First-principles data

formula  symmetry  case  functional  result  observed
tetragonal MgBeSi₂As₄  I4̄  -  r2SCAN+rVV10+SOC  formation energy -0.31 eV/atom  -
tetragonal AgV₂Ga₄  I4/mmm  -  r2SCAN+rVV10  formation energy -0.09 eV/atom  -
tetragonal LaRuGe  P4/nmm  -  DFT (r2SCAN)  density of states within about 0.2 eV of the Fermi level 0.768 states/eV per atom; Drude plasma energy (mean over directions) 3.243 eV; Drude plasma energy (in the basal plane) 3.071 eV; Drude plasma energy (along c) 3.563 eV; resistivity times mean free path, ρλ (mean over directions) 15.80 10⁻¹⁶ Ω m²; resistivity times mean free path, ρλ (in the basal plane) 17.41 10⁻¹⁶ Ω m²  -
RbNaTiO3  Cmcm  -  DFT (r2SCAN)  mean electron effective mass 1.78 m_e  -
spinel magnesium orthogermanate  -  uniaxially strained by +3% along [001], zero transverse strain  hybrid DFT (HSE06)  calculated band gap 5.01 eV  Mg2GeO4 (spinel, Fd-3m): optical gap 5.1 eV (film, spectroscopic ellipsometry)
tetragonal Pt₃P₂  P4̄m2  -  DFT (LDA)  density of states within about 0.2 eV of the Fermi level 0.672 states/eV per atom  -
B2 TiRu  -  -  DFT (r2SCAN)  density of states within about 0.4 eV of the Fermi level 0.249 states/eV per atom; shear modulus (Hill average) 119.4 GPa; Young's modulus (Hill average) 305.2 GPa; elastic constant C11 454.4 GPa; elastic constant C12 117.5 GPa; elastic constant C44 94.51 GPa  -
monoclinic Zn₂PbSeS₃  Cm  -  hybrid DFT (HSE06)  density 4.999 g/cm³; mean distance to the nearest neighbour 2.393 Å; lattice constant a 7.771 Å; lattice constant b 7.859 Å; lattice constant c 6.748 Å; β of the conventional cell 124.2 °  -
hexagonal CdHOBr  P6₃mc  -  PBEsol+D3(BJ)  mean electronic relative permittivity 4.252; long-wavelength refractive index (mean over directions) 2.062; birefringence (extraordinary less ordinary index) -0.114  -
cubic Rh₂ZnGe  Fm3̄m  -  RPA@r2SCAN  formation energy -0.53 eV/atom  -
CaAlGeH  P3m1  -  DFT (r2SCAN)  volume 17.7 Å³/atom  -
Ta3TeS  Cmcm  -  DFT (r2SCAN)  density of states within about 0.4 eV of the Fermi level 0.554 states/eV per atom  -